Simulation summary

## SrZr$_4$N$_6$ (space group P2/m)
DFT (r2SCAN) results
formation energy per atom: -1.74 eV per atom

## W$_6$GeSi (space group Pmma), (001) facet
DFT (r2SCAN) results
remark: on (001), O next to Si, H to Ge
kinetic barrier to dissociation of surface-bound H$_2$O with the r2SCAN meta-GGA: 0.38 eV
E$_{TS}$ for H$_2$O dissociation in r2SCAN: 0 eV
r2SCAN final-state (FS) energy of H$_2$O split into neighbouring adsorbates: -1.22 eV

## WAlGe (space group P3$_2$12)
DFT (r2SCAN) results
net magnetization: 0.00 Bohr magnetons per atom

## CuHgInTe3 (space group Cm)
r2SCAN+rVV10 results
D$_{calc}$: 6.70 g/cm3
signed distance to the hull of all other phases (positive above): 4 meV/atom
cohesive energy: 2.76 eV per atom

## ThCo (space group P6$_3$/mmc), (10$\bar{1}$1) facet, non-spin-polarized
r2SCAN+rVV10 results
work function: 3.59 eV

## TaSiAs (space group P4/nmm)
DFT (LDA) results
formation energy per atom: -0.60 eV per atom

## Ti$_4$Pt$_2$C$_2$N (space group P$\bar{3}$m1)
DFT-PBEsol results
net magnetization: 0.00 Bohr magnetons per atom

## LiCuZnTe$_2$ (space group R3m), (01$\bar{1}$8) facet
DFT (r2SCAN) results
specific surface energy: 0.24 J/m^2

## In$_3$GaN$_4$ (space group Pmn2$_1$)
HSE06+D3 results
formation energy per atom: -0.16 eV per atom

## PbYBi$_{10}$OSe$_8$ (space group Cm)
r2SCAN+rVV10 results
D$_{calc}$: 8.06 g/cm3
signed distance to the hull of all other phases (positive above): 101 meV/atom
cohesive energy: 3.32 eV per atom
N(E$_F$): 0.15 per eV per atom

## Li$_2$BiSbO$_6$ (space group P2/c)
DFT (r2SCAN) results
net magnetization: 0.00 Bohr magnetons per atom

## NiV$_3$O$_6$ (space group R$\bar{3}$), neutral vacant O site
DFT (r2SCAN) results
ΔM$_{tot}$ per vacancy: 2 Bohr magnetons

## Pd$_5$Pb (space group R$\bar{3}$m), (0001) facet, slab: large
DFT (r2SCAN) results
E$_{ad}$ of H using r²SCAN: -0.57 eV
E$_{ad}$ of S using r²SCAN: -0.94 eV
difference in adsorption energies (H minus S) at the r²SCAN level: 0.37 eV

## HgBeO$_2$ (space group I$\bar{4}$2d)
r2SCAN+rVV10 results
bulk modulus K: 148 GPa

## Ti$_2$Pd$_{10}$AgAu$_5$In$_2$ (space group C2/m)
DFT (r2SCAN) results
average volume per atom: 16.1 Å3/atom

## Li5BeVSiO8 (space group P-42m)
DFT (r2SCAN) results
calculated E$_{gap}$: 4.03 eV

## antiperovskite Ni$_3$CuN, compare: elements
RPBE results
RPBE band gap: 0.00 eV
measured: band gap = 0 eV (perovskite, a metal, no gap)

## BaYSn$_2$Se (space group P4/nmm)
r2SCAN+rVV10 results
net magnetization: 0.00 Bohr magnetons per atom

## Tl2MgS2 (space group Ibam)
hybrid DFT (HSE06) results
calculated E$_{gap}$: 1.99 eV

## Zr$_3$NiPt$_2$ (space group Cmcm)
DFT (r2SCAN) results
average volume per atom: 18.3 Å3/atom

## W$_9$O$_{25}$ (space group P2/m)
hybrid DFT (HSE06) results
calculated E$_{gap}$: 0.00 eV

## Ca3PbTi4O12 (space group R-3), (0001) surface
DFT (r2SCAN) results
VBM depth below vacuum: 5.48 eV

## tantalum triselenide (space group P2$_1$/m)
r2SCAN+rVV10 results
net magnetization: 0.00 Bohr magnetons per atom

## Zr$_{30}$Ag$_5$In$_{12}$Ga (space group I422)
DFT (r2SCAN) results
net magnetization: 0.41 Bohr magnetons per atom